Computed values

1. initially unpassivated gold (100) surface with fluorine adsorbed to an areal density of 17.8 atoms/nm², removal of one surface atom as AuF(g), surface area of 1.34 nm² per cell: rev-vdW-DF2//r²SCAN+rVV10 (remark: not checked against measurements; a rebuilt layer, which a real surface needn't reach; an upper bound) removal energy at the easiest site found, with any ligands taken from the surface 2.55 eV
2. GaN(10-10) (one OH per top Ga, one H per top N) after HF adsorption of 4.1 nm⁻², removal of one surface atom as NH3(g), surface area of 0.99 nm² per cell: RPBE//r²SCAN+rVV10 (remark: not checked against measurements; a rebuilt layer, which a real surface needn't reach; an upper bound) removal energy at the easiest site found, with any ligands taken from the surface 0.33 eV